Simulation summary

The band of the Si-O stretch of O bonded to Hf and Si (mixed with the Hf-O stretch of O bonded to Hf and Si; one mode per cell) at the reacting site after the step O-HfI3* + H2O → O-HfI2(OH)* + HI (earlier: HfI4 binds at O-H and loses I as HI) on SiO₂(101) (α-cristobalite, 4.9 single silanols/nm²) (1.6 nm² cell) was studied in rev-vdW-DF2 (remark: such values missed their lab check in r2SCAN+rVV10; the product may have lower forms), where its harmonic wavenumber equals 981 cm-1. Within rev-vdW-DF2, the band of the Si-N stretch of NH2 bonded to Si (one mode per cell) at the reacting site before the step N-Hf(NH2)(NMe2)2* + NH3 → N-Hf(NH2)2(NMe2)* + HNMe2 (earlier: Hf(NMe2)4 binds at N-H and loses NMe2 as HNMe2, then NH3 replaces the grafted group's NMe2 with NH2, releasing HNMe2) on β-Si3N4(0001) with 6.0 NH2 and 6.0 NH per nm² (1.5 nm² cell) (remark: such values missed their lab check in r2SCAN+rVV10) is found to have a harmonic wavenumber of 842 cm-1.